Calculated properties

| Crystal | System | Theory | Remark | Shortest bond length between an Co atom of the adsorbate and an Ir atom of the surface [Å] | Shortest bond length between an C atom of the adsorbate and an Ir atom of the surface [Å] | Shortest bond length between an H atom of the adsorbate and an Ir atom of the surface [Å] | Largest change in Co–C bond distance upon adsorption [Å] | Largest Δd(C-C) on adsorption [Å] | Largest change in C–H bond distance upon adsorption [Å] |
|---|---|---|---|---|---|---|---|---|---|
| CoCp2 adsorbed on bare Ir(111) | associative (non-dissociative) adsorption at 0.98 nm⁻² | r2SCAN+rVV10 | partly dissociated, with a bond stretched by over 18% | 2.48 | 2.08 | 1.84 | 1.044 | 0.104 | 0.101 |